Computed values

HfZr3Se12 in Cm, monoclinic / HSE06+D3 / energy of mixing ΔE_mix (reference states: HfSe3 and ZrSe3, both in space group P21/m): 0.441 meV atom⁻¹
Y2C3N6 in C2/m / PBEsol / a-axis length: 14.13 Å / cell length b: 3.748 Å / unit-cell edge length c: 5.209 Å / conventional unit-cell parameter β: 95.53 degrees